| formula | symmetry | case | functional | remark | result |
|---|---|---|---|---|---|
| Y₂Ni₂Se | R3̄m | (101̄1) face, 13.4 Å film | r²SCAN+rVV10 | doubtful: it includes the strain energy of another functional's geometry | surface energy 1.67 J/m2 |
| CaNi4Sn2 | I4/mcm | (101) surface, 5.4 Å film | HSEsol | - | work function 3.86 eV |
| HfZr₂TiN₄ | P6̄m2 | Cr_Ti defect, 1 in 4 | r²SCAN+rVV10 | doubtful: the cells may be in different spin or electronic states, so their differences needn't come from the stated change | density of states within about 0.4 eV of the Fermi level 0.259 states/eV per atom |
| MgScZr | I4mm | (100) surface, 8.0 Å film | EV93 | - | work function 2.82 eV |
| Li2S | Pnma | - | HSE06 hybrid DFT | - | theoretical band gap 4.93 eV |
| YScCSe | R3m | - | r²SCAN+rVV10 | - | mean electron effective mass 0.30 m_e |
| Nb₂V₃Al | P6₃/mmc | (101̄0) face, 4.2 Å film | r²SCAN+rVV10 | - | surface energy 2.95 J/m2 |
| BaYCo₂O₅ | P4/mmm | neutral Vac_Ba defect, 36-atom cell, from the pure elements | r2SCAN meta-GGA | doubtful: two programs disagree under PBEsol | formation energy 5.37 eV |
| NiAl₄ | I4/mmm | (110) face, 5.9 Å film | optB86b-vdW | - | work function 4.58 eV |
| Au₂InSn | R3m | (112̄0) face, 7.9 Å film | DFT-LDA | doubtful: it includes the strain energy of another functional's geometry | surface energy 0.67 J/m2 |
| Y₂Hf₂N₃ | C2/m | (001) face, 10.9 Å film | DFT (PBEsol) | - | surface energy 1.88 J/m2 |
| Ti₂Sn₂SSe₇ | P3m1 | neutral S_Se defect (site 7 of 7), 36-atom cell | HSE06+D3(BJ) | - | theoretical widest gap near the Fermi level 0.559 eV; theoretical gap between filled and empty levels 0.559 eV |